{"compound": "β-TeO2", "space_group": "Pbca", "system": "two-dimensional crystal, 2 layers", "method": "PBE+D3(BJ)", "mean distance to the closest neighbouring atom [angstrom]": 1.938, "thickness between the outermost atoms [angstrom]": 10.06, "average interlayer spacing [angstrom]": 6.010}
{"compound": "TaAgS3", "space_group": "Cmcm", "system": "(110) face, 13.2 Å film", "method": "PBE", "mean distance to the closest neighbouring atom [angstrom]": 2.447, "distance between the top and bottom atomic planes of the slab [angstrom]": 12.69, "separation of the closest pair of atoms [angstrom]": 2.344}
{"compound": "CaF2-type NiSi2", "system": "(110) face, 7.6 Å film", "method": "PBEsol", "mean distance to the closest neighbouring atom [angstrom]": 2.311, "distance between the top and bottom atomic planes of the slab [angstrom]": 5.692, "separation of the closest pair of atoms [angstrom]": 2.272}
{"compound": "PtCo", "space_group": "C2/m", "system": "(001) face, 4.4 Å film", "method": "PBEsol", "mean distance to the closest neighbouring atom [angstrom]": 2.504, "distance between the top and bottom atomic planes of the slab [angstrom]": 2.878, "separation of the closest pair of atoms [angstrom]": 2.504}
{"compound": "AlBN2", "space_group": "R3m", "system": "(11-20) face, 8.5 Å film", "method": "PBEsol", "mean distance to the closest neighbouring atom [angstrom]": 1.594, "distance between the top and bottom atomic planes of the slab [angstrom]": 7.421, "separation of the closest pair of atoms [angstrom]": 1.459}
{"compound": "BCT-ZnO", "system": "(110) face, 13.7 Å film", "method": "r2SCAN", "mean distance to the closest neighbouring atom [angstrom]": 1.910, "distance between the top and bottom atomic planes of the slab [angstrom]": 11.50, "separation of the closest pair of atoms [angstrom]": 1.815}
{"compound": "Hf2MgN3I", "space_group": "P4/mmm", "system": "(110) face, 4.5 Å film", "method": "PBE", "mean distance to the closest neighbouring atom [angstrom]": 2.223, "distance between the top and bottom atomic planes of the slab [angstrom]": 3.952, "separation of the closest pair of atoms [angstrom]": 1.999}
{"compound": "Ni2GeSi", "space_group": "P2_1", "system": "(001) face, 9.4 Å film", "method": "PBE", "mean distance to the closest neighbouring atom [angstrom]": 2.312, "distance between the top and bottom atomic planes of the slab [angstrom]": 8.663, "separation of the closest pair of atoms [angstrom]": 2.211}
{"compound": "InScO3", "space_group": "C2/m", "system": "(001) surface, 6.6 Å film", "method": "PBEsol", "mean distance to the closest neighbouring atom [angstrom]": 2.089, "distance between the top and bottom atomic planes of the slab [angstrom]": 4.361, "separation of the closest pair of atoms [angstrom]": 2.041}
{"compound": "Al", "system": "(111) face, 11.7 Å film", "method": "PBE", "mean distance to the closest neighbouring atom [angstrom]": 2.855, "distance between the top and bottom atomic planes of the slab [angstrom]": 9.431, "separation of the closest pair of atoms [angstrom]": 2.855}
{"compound": "RbF", "space_group": "Fm-3m", "system": "(001) face, 8.2 Å film", "method": "LDA", "mean distance to the closest neighbouring atom [angstrom]": 2.709, "distance between the top and bottom atomic planes of the slab [angstrom]": 5.455, "separation of the closest pair of atoms [angstrom]": 2.691}
{"compound": "GaP", "system": "(110) face, 5.8 Å film", "method": "PBEsol", "mean distance to the closest neighbouring atom [angstrom]": 2.339, "distance between the top and bottom atomic planes of the slab [angstrom]": 4.272, "separation of the closest pair of atoms [angstrom]": 2.323}
{"compound": "NbTaC2", "space_group": "P-6m2", "system": "(11-20) face, 4.5 Å film", "method": "LDA", "mean distance to the closest neighbouring atom [angstrom]": 2.084, "distance between the top and bottom atomic planes of the slab [angstrom]": 2.793, "separation of the closest pair of atoms [angstrom]": 2.035}
{"compound": "PtMgO2", "space_group": "R-3m", "system": "(11-20) face, 4.5 Å film", "method": "PBE", "mean distance to the closest neighbouring atom [angstrom]": 1.952, "distance between the top and bottom atomic planes of the slab [angstrom]": 3.132, "separation of the closest pair of atoms [angstrom]": 1.923}
{"compound": "Hf2Ta3C5", "space_group": "Immm", "system": "(010) surface, 9.0 Å film", "method": "PBEsol", "mean distance to the closest neighbouring atom [angstrom]": 2.166, "distance between the top and bottom atomic planes of the slab [angstrom]": 6.871, "separation of the closest pair of atoms [angstrom]": 2.040}
{"compound": "Hf2CSi", "space_group": "Imm2", "system": "(100) face, 9.3 Å film", "method": "r2SCAN", "mean distance to the closest neighbouring atom [angstrom]": 2.185, "distance between the top and bottom atomic planes of the slab [angstrom]": 8.148, "separation of the closest pair of atoms [angstrom]": 1.904}
{"compound": "CsCl-type AlNi", "system": "(110) face, 10.0 Å film", "method": "LDA", "mean distance to the closest neighbouring atom [angstrom]": 2.418, "distance between the top and bottom atomic planes of the slab [angstrom]": 8.185, "separation of the closest pair of atoms [angstrom]": 2.368}
{"compound": "L12 Ni3Pt", "space_group": "Pm-3m", "system": "(111) face, 8.4 Å film", "method": "PBE", "mean distance to the closest neighbouring atom [angstrom]": 2.543, "distance between the top and bottom atomic planes of the slab [angstrom]": 6.345, "separation of the closest pair of atoms [angstrom]": 2.526}
{"compound": "In2SeS", "space_group": "P3m1", "system": "sheet, 3 layers", "method": "PBE+D3(BJ)", "mean distance to the closest neighbouring atom [angstrom]": 2.593, "thickness between the outermost atoms [angstrom]": 21.63, "average interlayer spacing [angstrom]": 8.178}
{"compound": "InAu4Y", "space_group": "F-43m", "method": "LDA", "remark": "doubtful", "mean distance to the closest neighbouring atom [angstrom]": 2.896, "lattice parameter along the a axis [angstrom]": 7.749}
{"compound": "ZnCd2MgTe4", "space_group": "Cm", "system": "(010) face, 9.2 Å film", "method": "PBE", "mean distance to the closest neighbouring atom [angstrom]": 2.726, "distance between the top and bottom atomic planes of the slab [angstrom]": 7.609, "separation of the closest pair of atoms [angstrom]": 2.624}
{"compound": "NaMnP", "space_group": "P4/nmm", "system": "(100) surface, 3.8 Å film", "method": "PBE", "mean distance to the closest neighbouring atom [angstrom]": 2.458, "distance between the top and bottom atomic planes of the slab [angstrom]": 2.454, "separation of the closest pair of atoms [angstrom]": 2.221}
{"compound": "InAlYN3", "space_group": "P3m1", "system": "(11-20) face, 4.8 Å film", "method": "PBEsol", "mean distance to the closest neighbouring atom [angstrom]": 2.070, "distance between the top and bottom atomic planes of the slab [angstrom]": 3.457, "separation of the closest pair of atoms [angstrom]": 1.937}
{"compound": "Al2Ga3As5", "space_group": "R3m", "system": "(11-20) face, 8.1 Å film", "method": "PBE", "mean distance to the closest neighbouring atom [angstrom]": 2.466, "distance between the top and bottom atomic planes of the slab [angstrom]": 6.636, "separation of the closest pair of atoms [angstrom]": 2.447}